WPd4Au (Pmmm) was studied in r²SCAN, where its plasma frequency equals 5.11 eV, its rms Fermi velocity equals 5.36 ×10⁵ m/s, its resistivity times mean free path equals 10.8 ×10⁻¹⁶ Ω m², its lowest plasma frequency equals 3.84 eV, its highest plasma frequency equals 6.45 eV and its resistivity times mean free path along best axis equals 7.14 ×10⁻¹⁶ Ω m².